Crystal; Space group; System; Theory; Remark; Formation energy with Fermi level in mid gap [eV]; Most stable charge with Fermi level in mid gap [e]
monoclinic InAl7N8 (indium aluminum nitride); Cm, #8; point defect Ru_In, atomically ordered alloy, each species in equilibrium with its pure elemental phase; r²SCAN with HSE06 band edges; not checked against measurements; 2.44; 1
orthorhombic hafnia (HfO2); Pca21, #29; point defect W_Hf, μ_i = μ_i(pure element) for every species; rev-vdW-DF2 with HSE06 band edges; not checked against measurements; 5.56; 2